DFT results

compound, system, functional, remark, A_iso(¹⁷⁷Hf) [MHz], ¹⁷⁷Hf dipolar HFC A_dip (A∥ = A_iso + 2A_dip) [MHz]
alpha-quartz silica, "(N_O–Hf_Si) defect complex, charge +2, spin 1/2, about C1 symmetry, nucleus: Hf with 5 O at 1.87 to 2.47 Å and 1 N at 2.15 Å, part of the defect, 2.15 Å from the atom with the most spin", HSE06, the isotropic part lacks core polarization, -25.3, 1.87